First-principles data

Crystal; Space group; Method; Mean Bader atomic volume of cesium [Å^3]; Mean Bader atomic volume of strontium [Å^3]; Mean Bader atomic volume of iron [Å^3]; Mean Bader atomic volume of fluorine [Å^3]
CsF6FeSr; Imma, no. 74; r2SCAN+U; 36.7; 17.1; 7.2; 16.3